{"compound": "InBrI → InI + Br (gas phase)", "method": "CCSD(T)//ωB97X-D3(BJ)", "remark": "not checked against measurements", "bond dissociation energy at 0 K [eV]": 1.47}
{"compound": "gaseous MoCp(allyl)(CO)", "system": "name: (allyl)(carbonyl)(cyclopentadienyl)molybdenum", "method": "binary-encounter-Bethe (BEB) theory on Hartree-Fock orbitals with an ωB97M-V threshold", "remark": "not checked against measurements; Hartree-Fock's electronic state may differ from DFT's; a ground state's spin is unsure", "peak total electron-impact ionization cross section [Å²]": 26.6, "electron energy at the peak of the ionization cross section [eV]": 74}
{"compound": "dissociation of adsorbed SiHCl3 into adsorbed SiCl3 and an adsorbed H atom on Ni-terminated δ-Ni2Si(100) (axes b < a < c)", "method": "optB88-vdW//rev-vdW-DF2", "remark": "the same calculation in rev-vdW-DF2 missed its lab check; it probably has a faster way to split", "activation barrier from the adsorbed reactant [eV]": 0.03, "energy of the transition state relative to the gas-phase reactant [eV]": -1.48}
{"compound": "substitutional Si at a lattice site 4.0 Å below the ferromagnetic Co(0001) surface", "method": "r²SCAN+rVV10 on rescaled rev-vdW-DF2 geometries", "remark": "the same calculation in rev-vdW-DF2 missed its lab check on pure metals", "substitution energy (Si taken from solid Si, Co returned to ferromagnetic solid Co) [eV]": -0.78}
{"compound": "wurtzite ZnO alloyed with Li and Ga at 8.33% and 8.33% of the cation sites, respectively", "system": "σ = 0, Zn40Li4Ga4O48 SQS (one configuration), homogeneous P reversal, wurtzite → h-BN-like → inverted wurtzite", "method": "HSE06 on r²SCAN+rVV10 geometries", "remark": "not checked against measurements", "switching barrier [meV per formula unit]": 92.6}
{"compound": "amorphous InGaZnO4 (cooled at 3 K/ps)", "system": "O atom (bonded to 1 In, 1 Ga and 2 Zn; 2.84 Å from the defect) at an O vacancy holding one H (charge +1; as H on metal; the missing O was bonded to 3 In and 1 Zn; nearest metals In at 2.1 Å, In at 2.1 Å, In at 2.5 Å, Zn at 2.7 Å and Ga at 3.1 Å)", "method": "r²SCAN", "remark": "such values missed their lab check; a learned potential made the glass; the sign means little, as η is near 1", "quadrupole coupling C_Q of ¹⁷O [MHz]": 2.46, "field-gradient asymmetry η": 0.92}
{"compound": "4H-SiC(000-1):H", "system": "reaction CH3(g) + H* → CH4(g) (abstraction by a radical) at a surface C atom, surface cell area 0.98 nm²", "method": "ωB97M-V//r²SCAN+rVV10", "remark": "r2SCAN+rVV10 missed its lab check on barriers", "activation barrier (from the adsorbed state) [eV]": 0.47, "transition-state energy (relative to the separated reactants) [eV]": 0.35, "reverse barrier (from the adsorbed products) [eV]": 0.71, "overall barrier (largest rise from any state to a later one, desorption included) [eV]": 0.47}
{"compound": "(111) surface of silicon with one Cl atop every top-layer Si atom", "system": "etch step (*Si)3SiCl + Cl(g) → (*Si)2SiCl2 + *Si• (Cl• breaking the Si-Si back bond), surface unit cell of 1.15 nm²", "method": "rev-vdW-DF2//r²SCAN+rVV10", "remark": "not checked against measurements; without the halogen atom's spin-orbit coupling", "adsorption energy before reaction (negative if bound) [eV]": -0.40, "reaction energy (from the separated reactants to the product) [eV]": -0.46}
{"compound": "aqueous oxidation of the Si-C bond of Si(OH)3-CH3 (a cluster model of a low-k organosilicate) by peracetic acid", "system": "stepwise oxidation mechanism, 3 additional explicit waters, etchant concentration 1 mol/L", "method": "ωB97M-V/SMD//B3LYP-D4", "remark": "this method missed its lab check", "Gibbs energy of the reactant complex relative to the separated reactants (25 °C) [kJ/mol]": 15.2, "Gibbs energy of the first transition state relative to the separated reactants (Si-O forms, 25 °C) [kJ/mol]": 99.2, "Gibbs energy of the intermediate relative to the separated reactants (adduct, 25 °C) [kJ/mol]": 91.5, "Gibbs energy of the product complex relative to the separated reactants (25 °C) [kJ/mol]": -322.5}
{"compound": "hydroxylated monoclinic ZrO2(-111), with 4.5 bridging OH per nm²", "system": "reaction O-H* + TiCl4 → O-TiCl3* + HCl (first ligand exchange), 1.33 nm² cell", "method": "transition-state theory on ωB97M-V//r²SCAN+rVV10", "remark": "r2SCAN+rVV10 missed its lab check on barriers", "log10 of the rate constant of crossing the barrier in s⁻¹ (from the adsorbed state, 100 °C)": -0.4, "log10 of the rate constant of crossing the barrier in s⁻¹ (from the adsorbed state, 200 °C)": 2.3, "log10 of the rate constant of crossing the barrier in s⁻¹ (from the adsorbed state, 300 °C)": 4.1, "log10 of the rate constant of crossing the barrier in s⁻¹ (from the adsorbed state, 400 °C)": 5.3}
{"compound": "the gas-phase silylation HfF4 + Si2H6 → Hf(SiH3)F3 + SiH3F", "method": "r²SCAN-D4//ωB97X-D3(BJ)", "remark": "not checked against measurements", "activation enthalpy at 298 K (from separated reactants, singlet path) [kJ/mol]": 128.0}
{"compound": "single Bi adatom on suspended single-layer 1H-MoS2 in which one vertical S pair is replaced by O", "system": "as adsorbed", "method": "r²SCAN+rVV10", "remark": "this method missed its lab check", "distance from the sheet's mid-plane [Å]": 4.05}
{"compound": "wurtzite ZnO containing 25 at.% beryllium relative to total cations", "system": "(0001) growth plane, -2% biaxial strain, disorder represented by a single quasi-random Zn36Be12O48 supercell", "method": "r²SCAN", "remark": "not checked against measurements", "lattice constant a [Å]": 3.036, "lattice constant c [Å]": 5.102}
{"compound": "Hf0.5Zr0.5O2, polar orthorhombic Pca21 structure, O sublattice 4.69% vacant with no charge compensation", "system": "fully relaxed, single Hf16Zr16O61 SQS", "method": "HSE06", "remark": "not checked against measurements", "mean static permittivity (at fixed strain)": 22.6, "mean optical permittivity": 5.08, "static permittivity along the long axis a (at fixed strain)": 19.9, "static permittivity along b (at fixed strain)": 24.2, "static permittivity along the polar axis c (at fixed strain)": 23.7}
{"compound": "hexagonal germanium dioxide", "system": "Ge vacancy, charge -1, spin 1/2, about C1 symmetry, nucleus: Ge with 4 O at 1.74 to 1.77 Å, 1.77 Å from the atom with the most spin", "method": "r²SCAN on HSE06 geometries", "remark": "this charge is never the stable one; the isotropic part lacks core polarization", "isotropic ⁷³Ge hyperfine coupling a [MHz]": 26.7, "axial ⁷³Ge hyperfine coupling b (A∥ = a + 2b) [MHz]": -0.53}
{"compound": "aqueous half-reaction [MnO4]⁻ + e⁻ ⇌ [MnO4]²⁻", "method": "PBE0-D3(BJ)/SMD//B3LYP-D4 with 12 explicit outer waters", "remark": "the method's mean absolute error on like measurements is 0.19 V", "standard reduction potential vs SHE [V]": 1.20}